- ordered ZnS$_{0.2}$Se$_{0.4}$Te$_{0.4}$ (space group I$\bar{4}$m2, tetragonal): DFT-r2SCAN lattice constant a 4.111 Å, lattice constant c 28.71 Å
- scandium aluminum nitride (ScAl$_5$N$_6$) (space group P3m1, trigonal): DFT-HSE06 lattice constant a 3.163 Å, lattice constant c 15.24 Å
- copper indium antimonide (Cu$_4$InSb) (space group F$\bar{4}$3m, cubic), point defect Pb$_{Sb}$, 1 out of 4: DFT-r2SCAN lattice constant a 7.179 Å, change in volume per atom 0.974 %
- manganese germanide (Mn$_3$Ge) (space group P6$_3$/mmc, hexagonal), point defect In$_{Ge}$, 16.7% In doping: DFT-PBEsol lattice constant a 5.126 Å, lattice constant c 4.128 Å, mean distance from the doped site to its 12 nearest neighbours 2.630 Å, change in volume per atom 2.199 %
- Ni$_3$Au$_2$CuSn$_6$ intermetallic (space group P$\bar{3}$1m, trigonal): DFT-r2SCAN lattice constant a 7.088 Å, lattice constant c 5.238 Å, density 9.807 g/cm³, mean distance to the nearest neighbour 2.596 Å, shortest distance between two atoms 2.581 Å
- Sr$_2$GeO$_4$ (strontium orthogermanate) (space group Fddd, orthorhombic), point defect In$_{Ge}$, 1 out of 4: DFT-r2SCAN lattice constant a 6.680 Å, lattice constant b 10.66 Å, lattice constant c 12.99 Å, mean distance from the doped site to its 4 nearest neighbours 2.023 Å, change in volume per atom 3.071 %
- NaH$_2$S$_2$O$_4$ (space group C2, monoclinic): DFT-r2SCAN lattice constant a 14.50 Å, lattice constant c 5.422 Å
- Ag$_2$GaAl$_6$ intermetallic (space group C2/m, monoclinic): DFT-r2SCAN lattice constant a 9.322 Å, lattice constant b 8.621 Å, lattice constant c 4.079 Å, density 4.989 g/cm³, mean distance to the nearest neighbour 2.811 Å, β of the conventional cell 114.7 °